First-principles data

| formula | space group | case | lab value | method | remark | result |
|---|---|---|---|---|---|---|
| pristine Mo(110) | - | reaction MoO2Cl2 → MoOCl2* + O* at a full inhibitor layer of methanethiol (bound by MeSH → CH3S* + ½ H2; 7.8 per nm²), less one molecule per cell,, slab cell with a surface area of 1.54 nm² | - | optB88-vdW//r2SCAN+rVV10 | not checked against measurements; the inhibitors move aside, over an unknown barrier | final-state energy with products adsorbed, relative to reactants at infinite separation -2.37 eV |
| reaction TeF₃(g) + e⁻ → TeF₂⁺(g) + F(g) + 2e⁻ | - | - | - | PBE0-D3(BJ)//ωB97X-D3(BJ) | not checked against measurements | thermochemical threshold E_th(0 K) 12.45 eV |
| amorphous TiO₂ surface with an OH density of 4.1 nm⁻² | - | reaction OH* + aniline → NHPh* + H2O, slab cell with a surface area of 1.46 nm² | - | rev-vdW-DF2//r2SCAN+rVV10 | r2SCAN+rVV10 missed its lab check on barriers; one patch of a glass that a learned potential made | E_a from the adsorbed state 1.05 eV; saddle-point energy relative to the isolated reactants -0.07 eV |
| gaseous Rh(thd)(CO)⁻ | - | doublet, anion of: carbonyl(2,2,6,6-tetramethyl-3,5-heptanedionato)rhodium | - | ωB97X-D3(BJ) | - | zero point energy (ZPE) 7.900 eV |
| amorphous SiO2 with 4.1 OH per nm² | - | O atom (in a molecule with no bond to the surface; bonded to C; one of 6 alike) of intact adsorbed dicobalt hexacarbonyl tert-butylacetylene, coverage 0.69 per nm² | - | PBEsol ΔSCF on r2SCAN+rVV10 geometries | its lab check passed, but had no case like this; one small patch, and a learned potential made the glass; the surface is metastable, as it has a lower form | BE(O 1s) relative to E_vac of the surface prior to adsorption (single-line experimental calibration) 538.91 eV; O 1s chemical shift referenced to the substrate's own O 1s line 0.75 eV |
| free pair of neutral sodium and potassium atoms | - | pair energy minus the sum of the isolated-atom energies, lowest state found | - | scalar-relativistic ωB97M-V | not checked against measurements | interatomic potential at 2.6 Å -0.182 eV; interatomic potential at 2.8 Å -0.436 eV |
| short-circuited Ta(111)/wurtzite AlN(0001)/Ta(111) capacitor | - | thickness 8 cation planes, bcc-Ta strained in plane to the ferroelectric, atomically sharp interfaces, monodomain | - | LDA on r2SCAN+rVV10 geometries | not checked against measurements; an electrode reconstructed | electric field in the film perpendicular to the interfaces (positive in the polarisation direction) 0.2 MV/cm |
| CF on clean C54-TiSi₂(001) | - | molecular adsorbate, areal density 0.64 nm⁻² | - | r2SCAN+rVV10 | the thin slab distorts; the surface is metastable, as it has a lower form; at best metastable, as a reacted form is lower in r2SCAN+rVV10 | surface deformation energy 0.17 eV; E(adsorbate in adsorbed geometry) − E(relaxed free adsorbate) 0.28 eV; ΔE_int of the deformed adsorbate and slab -5.70 eV; nonlocal correlation contribution to the adsorption energy (dispersion) -0.14 eV; adsorption-induced change in zero-point energy 0.09 eV; maximum adsorbate vibrational wavenumber (harmonic approximation) 986 cm-1 |
| β-trisilicon tetranitride | - | O_{N}, 1 × 10²⁰ cm⁻³ defects of charge +1 at the N(2c) site on the C_3 axis, excluding scattering by free carriers | - | HSE06 (partly with r2SCAN force constants) + T-matrix and Boltzmann transport | the same calculation in r2SCAN missed its lab check on dopants that give free carriers; this method makes the pure crystal's conductivity far too high | mean inverse phonon lifetime at 2 THz from the defect mass difference alone 0.00063 ns⁻¹; mean inverse phonon lifetime at 3 THz from the defect mass difference alone 0.0044 ns⁻¹; mean inverse phonon lifetime at 4 THz from the defect mass difference alone 0.0091 ns⁻¹; mean inverse phonon lifetime at 6 THz from the defect mass difference alone 0.072 ns⁻¹; mean inverse phonon lifetime at 8 THz from the defect mass difference alone 0.43 ns⁻¹; mean inverse phonon lifetime at 12 THz from the defect mass difference alone 4.3 ns⁻¹ |
| (112̄0) surface of α-AlF₃ | - | ligand transfer F* + Al(CH3)3 → CH3* + AlF(CH3)2, which hands CH3 to a top Al atom (originally bonded to 5 F), A = 1.39 nm² per surface cell | - | transition-state theory on ωB97M-V//r2SCAN+rVV10 | r2SCAN+rVV10 missed its lab check on barriers; a higher saddle may lie on the way; the products lie above the transition state | log10 of the first-order rate constant in s⁻¹ for reaction of the adsorbed reactant at 150 °C 10.2; log10 of the first-order rate constant in s⁻¹ for reaction of the adsorbed reactant at 250 °C 10.8; log10 of the first-order rate constant in s⁻¹ for reaction of the adsorbed reactant at 350 °C 11.2 |
| cubic Rh (metallic rhodium) | Fm3̄m, no. 225 | (331) surface plane, miscut from (111), without reconstruction | Rh (fcc, Fm-3m): work function 4.8 eV (photoelectric) | PBEsol | not checked against measurements | E_vac − E_F 4.87 eV |
| zinc substituted for aluminum at the (101)[010] symmetrical tilt grain boundary in theta-CuAl₂ | - | solute on the roomiest Al site, 0.92 nm² of boundary per solute atom | - | r²SCAN | not checked against measurements; a lower structure of the clean boundary exists | E_seg vs. substitutional solute in bulk CuAl₂ (E_seg < 0: segregation favored) -0.09 eV |